DFT results

monoclinic LaVO2(IO3)4·H2O (space group P21, No. 4)
functional: r2SCAN
quadrupole coupling size (V): 9.02 MHz
highest NQR line (V): 1.83 MHz

cubic Pr3Cu3Sb4 (space group I-43d, No. 220)
functional: r2SCAN
quadrupole coupling size (Sb): 236 MHz
highest NQR line (Sb): 70.8 MHz

triclinic Na2Li2MoO4 (space group P-1, No. 2)
functional: r2SCAN+U
quadrupole coupling size (Li): 0.117 MHz
highest NQR line (Li): 0.064 MHz
field gradient Vzz (Mo): 8.87 ×10²¹ V/m²
field gradient's asymmetry (Mo): 0.15
quadrupole coupling size (Mo): 4.72 MHz
highest NQR line (Mo): 1.41 MHz

ZnIn2 (space group I4/mcm)
functional: r2SCAN
quadrupole coupling size (In): 21.6 MHz
highest NQR line (In): 3.47 MHz

SrCuAs2 (space group I4/mmm)
functional: r2SCAN
quadrupole coupling size (Cu): 8.80 MHz
highest NQR line (Cu): 4.40 MHz

tetragonal ScVAu4 (space group P4/mmm, No. 123)
functional: r2SCAN
quadrupole coupling size (V): 1.54 MHz
highest NQR line (V): 0.327 MHz

orthorhombic Sr5Ge2Bi2 (space group Cmce, No. 64)
functional: r2SCAN+rVV10
quadrupole coupling size (Bi): 94.8 MHz
highest NQR line (Bi): 15.4 MHz

hexagonal Ti3NiIr2Al3 (space group P-62m, No. 189)
functional: r2SCAN
quadrupole coupling size (Ni): 6.56 MHz
highest NQR line (Ni): 3.28 MHz
field gradient Vzz (Al): 1.47 ×10²¹ V/m²
field gradient's asymmetry (Al): 0.07
quadrupole coupling size (Al): 5.21 MHz
highest NQR line (Al): 1.56 MHz